| Formula | Symmetry | Theory | Calculated smallest direct gap [eV] |
|---|---|---|---|
| Hg3CdSe4 | R3m | CAM-B3LYP | 2.182 |